r2SCAN+U gives KBiFe2O5 in C2/c a volume of 15 Å³/atom. r2SCAN+U+rVV10 predicts that manganese scandium oxide (MnScO₃) in #160 has a volume of 11 Å³/atom. DFT (r2SCAN) gives lithium strontium arsenide (Li₂SrAs₂) in #139 a volume of 20 Å³/atom. DFT-PBE predicts that Rb₂SnSi₂O₇ in #166 has a volume of 15 Å³/atom.